According to r2SCAN+rVV10, the band of the Hf-N stretch of N bonded to two C and Hf (mixed with the rock of CH3 bonded to N; symmetric N-C stretch of CH3 bonded to N; 2 modes per cell) at the reacting site after the step Zr-O-H* + Hf(NMe2)4 → Zr-O-Hf(NMe2)3* + HNMe2 (earlier: ZrCl4 binds at O-H and loses Cl as HCl, then H2O replaces the grafted group's Cl with OH, releasing HCl (three times)) on α-cristobalite SiO2(101) with 4.9 single silanols per nm² (1.6 nm² cell) (remark: the product may have lower forms) has a mean length of the stretching bonds of 2.031 Å, a Cartesian force constant between the bond's two atoms (along the bond) of 18.2 eV/Å² and a share of the named motion in the band of 42 %.